First-principles data

Within r2SCAN+SOC, a neutral vacant Se site (site 1 of 6) in monoclinic PdZrMoSe6 in Cm (27-atom supercell) is found to have a mean density of states in a window of roughly ±0.4 eV centred on EF of 0.285 states/eV per atom. Within BEEF-vdW, rhombohedral ordered Hf3Nb3Sn1.5Si0.5 in R-3 is found to have a mean density of states in a window of roughly ±0.4 eV centred on EF of 0.978 states/eV per atom. A neutral In-on-La antisite in LaInO in P4/nmm (24-atom cell) was studied in r2SCAN, where its mean density of states in a window of roughly ±0.4 eV centred on EF equals 0.358 states/eV per atom. Within r2SCAN+SOC, Cd on the In site (4-fold site) in monoclinic Sr2Pd2In3 in C2/m (1-in-12 replacement) is found to have a mean density of states in a window of roughly ±0.4 eV centred on EF of 0.479 states/eV per atom. A neutral vacant Co site in α′-CoFe (32-atom supercell) was studied in WC, where its mean density of states in a window of roughly ±0.4 eV centred on EF equals 0.820 states/eV per atom, its spin polarization ratio near the Fermi energy equals -62.21 %, its total spin magnetic moment of the cell equals 70.49 μB and its max. atomic spin moment ms equals 2.842 μB. Sb on the Sn site in orthorhombic Ti2Sn in Cmcm (1-in-12 replacement) was studied in r2SCAN, where its mean density of states in a window of roughly ±0.4 eV centred on EF equals 1.024 states/eV per atom. triclinic La3Ag3In in P-1 was studied in r2SCAN, where its mean density of states in a window of roughly ±0.4 eV centred on EF equals 0.995 states/eV per atom. Within LAK, hexagonal titanium(II) sulfide (TiS) in P-6m2 is found to have a mean density of states in a window of roughly ±0.4 eV centred on EF of 0.232 states/eV per atom. Within r2SCAN, Zn substituting for Ga (next to 1 Ga and 3 Pt) in Y3PtGa3 in P-1 (1 in 12) is found to have a mean density of states in a window of roughly ±0.4 eV centred on EF of 0.604 states/eV per atom. F on the Cl site in tetragonal La3Ga4Cl in I4/mcm (1-in-4 replacement) was studied in PBEsol, where its mean density of states in a window of roughly ±0.4 eV centred on EF equals 0.412 states/eV per atom. Within HSE06, triclinic ordered BaSbAs1.5P0.5 in P1 is found to have a mean density of states in a window of roughly ±0.4 eV centred on EF of 0.039 states/eV per atom. V substituting for Nb (6-fold site) in CaNb3O6 in Immm (1 in 12) was studied in r2SCAN+D3(BJ)-ATM (remark: doubtful: the cells may be in different spin or electronic states, so their differences needn't come from the stated change), where its mean density of states in a window of roughly ±0.4 eV centred on EF equals 0.200 states/eV per atom. Within r2SCAN, Al on the Zn site in tetragonal MnNi3Zn2 in P4/mmm (1-in-8 replacement) is found to have a mean density of states in a window of roughly ±0.4 eV centred on EF of 0.422 states/eV per atom, a spin polarization ratio near the Fermi energy of -16.91 %, a total spin magnetic moment of the cell of 20.83 μB and a max. atomic spin moment ms of 3.783 μB. P substituting for As in Cu3AsS2Se2 in C2 (1 in 4) was studied in r2SCAN, where its mean density of states in a window of roughly ±0.4 eV centred on EF equals 0.214 states/eV per atom. The neutral N interstitial in hexagonal La2RhSi3 in P6/mmm (24-atom supercell) was studied in AM05, where its mean density of states in a window of roughly ±0.4 eV centred on EF equals 0.445 states/eV per atom. Within r2SCAN, rhombohedral ordered Ba0.5Sr0.5Cd1.5Hg0.5 in R3m is found to have a mean density of states in a window of roughly ±0.4 eV centred on EF of 0.662 states/eV per atom and an excess enthalpy over a mechanical mixture of F-43m BaSrHg4 and F-43m BaSrCd4 of -9.939 meV/atom. Fe on the Al site (next to 6 Al, 3 Co, 2 Rh and 3 Ru) in trigonal RuRhCoAl3 in P3m1 (1-in-18 replacement) was studied in r2SCAN (remark: doubtful), where its mean density of states in a window of roughly ±0.4 eV centred on EF equals 0.228 states/eV per atom, its spin polarization ratio near the Fermi energy equals 1.75 %, its total spin magnetic moment of the cell equals 4.231 μB and its max. atomic spin moment ms equals 3.234 μB. Nb14RuPt in Cmmm was studied in LDA, where its mean density of states in a window of roughly ±0.4 eV centred on EF equals 0.964 states/eV per atom. Within LDA, a neutral Cu-on-Ge antisite in monoclinic Cu5Ge in C2/m (36-atom supercell) is found to have a mean density of states in a window of roughly ±0.4 eV centred on EF of 0.303 states/eV per atom. A neutral Ni-on-Co antisite in tetragonal CoPtNi3Al3 in P4mm (32-atom supercell) was studied in r2SCAN, where its mean density of states in a window of roughly ±0.4 eV centred on EF equals 0.670 states/eV per atom. W substituting for Ti (site 2 of 2) in Ta5Ti3C8 in C222 (1 in 6) was studied in r2SCAN, where its mean density of states in a window of roughly ±0.4 eV centred on EF equals 0.300 states/eV per atom. Within PBEsol, a neutral vacant Ge site in hexagonal Sc4InGeC2 in P-6m2 (32-atom supercell) is found to have a mean density of states in a window of roughly ±0.4 eV centred on EF of 0.508 states/eV per atom. Within HSE06, orthorhombic TiNiP in Pnma is found to have a mean density of states in a window of roughly ±0.4 eV centred on EF of 0.424 states/eV per atom. VW3Se8 in Pmm2 was studied in LDA+SOC, where its mean density of states in a window of roughly ±0.4 eV centred on EF equals 0.334 states/eV per atom. Ni on the Nb site in 1T-niobium disulphide in P-3m1 (1-in-9 replacement) was studied in HSE06+D3(BJ), where its mean density of states in a window of roughly ±0.4 eV centred on EF equals 0.338 states/eV per atom. Within optB88-vdW, triclinic VCrRu10 in P1 is found to have a mean density of states in a window of roughly ±0.4 eV centred on EF of 0.951 states/eV per atom. A neutral Cu-on-Zn antisite (next to 4 Ir and 8 Zn) in tetragonal Ir2CuZn5 in I4/mmm (32-atom supercell) was studied in HSE06, where its mean density of states in a window of roughly ±0.4 eV centred on EF equals 0.245 states/eV per atom. Sr2LaCu9 in C2/m was studied in HSE06, where its mean density of states in a window of roughly ±0.4 eV centred on EF equals 0.415 states/eV per atom. Within LDA, Re on the Sc site in rock-salt scandium monoselenide in Fm-3m (dopant: Re, 25%) is found to have a mean density of states in a window of roughly ±0.4 eV centred on EF of 0.548 states/eV per atom. Within HSE06, Ta10Nb3 in P-1 is found to have a mean density of states in a window of roughly ±0.4 eV centred on EF of 1.082 states/eV per atom. Within r2SCAN+SOC, Ge substituting for C (site 1 of 2) in Ta4AlC3 in P63/mmc (4.17% Ge) is found to have a mean density of states in a window of roughly ±0.4 eV centred on EF of 0.306 states/eV per atom. Within r2SCAN, Ni on the Zn site in cubic AuZnGe in F-43m (1-in-8 replacement) is found to have a mean density of states in a window of roughly ±0.4 eV centred on EF of 0.340 states/eV per atom.